When the first intermediate in the aqueous cleavage of the Si-N bond of Si(NH2)2F-NHSiH3 (a cluster model of silicon nitride) by HF with HCl (3 further explicit waters, etchant at 1 mol/L, its parts already together, associative path; at this point: adduct) is calculated with B3LYP-D4/C-PCM, the r(Si–N_leaving) is 1.714 Å. We ran B3LYP-D4/C-PCM on intermediate 1 for Si-N cleavage of SiF3-NHSiH3 (Si3N4 cluster model) by H2SO4 in aqueous solution (3 further explicit waters, etchant at 1 mol/L, its parts already together, associative path; at this point: adduct) and found that its r(Si–N_leaving) is 1.700 Å, its new Si–O bond length is 1.909 Å and its angle between the newly formed bond and the leaving-group bond is 86 °. We ran ωB97X-D3(BJ) on the product complex of the gas-phase reaction Si(CH3)3(NHSi(CH3)3) + Si(OH)(NH2)3 → Si(CH3)3(OSi(NH2)3) + Si(CH3)3(NH2) (singlet; second reactant: a molecular model of a silanol on nitride; surface modeled: silicon nitride) and found that its distance between the Si and N atoms whose bond is broken in the reaction is 4.15 Å, its bond order (Mayer) of the Si–N bond broken on going from reactants to products is 0.00, its distance between the H and O atoms whose bond is broken in the reaction is 2.18 Å, its bond order (Mayer) of the H–O bond broken on going from reactants to products is 0.03, its r(Si–O) for the bond made in the reaction is 1.65 Å and its MBO of the Si–O bond that forms in the reaction is 1.06. We ran B3LYP-D4/C-PCM on the first transition state in the aqueous cleavage of the Si-N bond of Si(OH)3-NH2 (a cluster model of silicon nitride) by water (3 further explicit waters, in pure water, associative path; at this point: Si-O forms and 2 H transfers) and found that its r(Si–N_leaving) is 1.908 Å, its imag. freq. (abs. value) is 825 cm⁻¹, its interatomic distance r(Si-O) for the developing bond is 2.165 Å and its angle between the incoming and leaving groups at the reaction center is 174 °. When the second transition state in the aqueous cleavage of the Si-N bond of Si(NH2)3-NHSi(CH3)3 (a cluster model of SiCN) by HF2⁻ (3 further explicit waters, etchant at 1 mol/L, associative path; at this point: H transfer) is calculated with B3LYP-D4/C-PCM, the r(Si–N_leaving) is 1.818 Å and the imag. freq. (abs. value) is 899 cm⁻¹. We ran B3LYP-D4/C-PCM on the first intermediate in the aqueous cleavage of the Si-N bond of SiH(NH2)2-NHSiH3 (a cluster model of hydrogen-rich nitride or polysilazane) by water (3 further explicit waters, in pure water, associative path; at this point: adduct) and found that its r(Si–N_leaving) is 1.742 Å, its new Si–O bond length is 1.755 Å and its angle between the newly formed bond and the leaving-group bond is 94 °. When the fifth transition state in the aqueous cleavage of the Si-N bond of Si(NH2)3-NHSiH3 (a cluster model of silicon nitride) by water (helped by ethylenediamine) (3 further explicit waters, etchant at 1 mol/L, associative path; at this point: H transfer) is calculated with B3LYP-D4/C-PCM, the r(Si–N_leaving) is 1.975 Å and the imag. freq. (abs. value) is 519 cm⁻¹. When the sixth transition state in the aqueous cleavage of the Si-N bond of Si(NH2)2F-N(SiH3)2 (a cluster model of silicon nitride) by H3PO4 (3 further explicit waters, etchant at 1 mol/L, associative path; at this point: Si-N breaks) is calculated with B3LYP-D4/C-PCM, the r(Si–N_leaving) is 2.738 Å and the imag. freq. (abs. value) is 54 cm⁻¹. We ran B3LYP-D4/C-PCM on the third transition state in the aqueous cleavage of the Si-N bond of Si(SiH3)(NH2)2-NHSiH3 (a cluster model of silicon-rich nitride) by acid hydrolysis with H3O⁺ (3 further explicit waters, etchant at 1 mol/L, associative path; at this point: H transfer) and found that its r(Si–N_leaving) is 1.815 Å and its imag. freq. (abs. value) is 881 cm⁻¹. When the third intermediate in the aqueous cleavage of the Si-N bond of Si(NHSiH3)3-NH2 (a cluster model of silicon nitride) by water (helped by H3PO4) (3 further explicit waters, etchant at 1 mol/L, associative path; at this point: adduct) is calculated with B3LYP-D4/C-PCM, the r(Si–N_leaving) is 1.973 Å. We ran B3LYP-D4/C-PCM on the first transition state for Si-N bond cleavage in the silicon nitride cluster model Si(OH)3-N(SiH3)2 by HF in water (3 further explicit waters, etchant at 1 mol/L, associative path; at this point: Si-F forms and 2 H transfers) and found that its r(Si–N_leaving) is 1.740 Å, its imag. freq. (abs. value) is 115 cm⁻¹, its interatomic distance r(Si-F) for the developing bond is 2.057 Å and its angle between the incoming and leaving groups at the reaction center is 85 °. We ran B3LYP-D4/C-PCM on TS1 for aqueous H3PO4-assisted Si–N hydrolysis of the SiCN model cluster Si(NH2)3-N(CH3)2 (3 further explicit waters, etchant at 1 mol/L, associative path; at this point: Si-O forms and H transfer) and found that its r(Si–N_leaving) is 1.914 Å, its imag. freq. (abs. value) is 125 cm⁻¹, its interatomic distance r(Si-O) for the developing bond is 2.395 Å and its angle between the incoming and leaving groups at the reaction center is 172 °. We ran B3LYP-D4/C-PCM on the first transition state in the aqueous cleavage of the Si-N bond of Si(NH2)2-NH in the ring Si(NH2)2NH(SiH2NH) (a cluster model of silicon nitride) by HF with H3O⁺ (3 further explicit waters, etchant at 1 mol/L, its parts already together, associative path; at this point: Si-F forms and H transfer) and found that its r(Si–N_leaving) is 1.745 Å, its imag. freq. (abs. value) is 163 cm⁻¹, its interatomic distance r(Si-F) for the developing bond is 2.428 Å and its angle between the incoming and leaving groups at the reaction center is 82 °. When the fifth transition state in the aqueous cleavage of the Si-N bond of Si(SiH3)(NH2)2-NHSiH3 (a cluster model of silicon-rich nitride) by HF with H3O⁺ (3 further explicit waters, etchant at 1 mol/L, its parts already together, associative path; at this point: Si-N breaks) is calculated with B3LYP-D4/C-PCM, the r(Si–N_leaving) is 2.624 Å and the imag. freq. (abs. value) is 95 cm⁻¹. When the second intermediate in the aqueous cleavage of the Si-N bond of Si(NHSiH3)(OH)2-NHSiH3 (a cluster model of silicon nitride) by HF with H3O⁺ (3 further explicit waters, etchant at 1 mol/L, its parts already together, associative path; at this point: adduct) is calculated with B3LYP-D4/C-PCM, the r(Si–N_leaving) is 1.967 Å, the new Si–F bond length is 1.637 Å and the angle between the newly formed bond and the leaving-group bond is 87 °. When the second TS of Si-N bond scission by the HF2⁻ ion in aqueous solution (Si(NH2)3-NHSi(NH2)3 cluster model of silicon nitride) (3 further explicit waters, etchant at 1 mol/L, associative path; at this point: H transfer) is calculated with B3LYP-D4/C-PCM, the r(Si–N_leaving) is 1.829 Å and the imag. freq. (abs. value) is 548 cm⁻¹.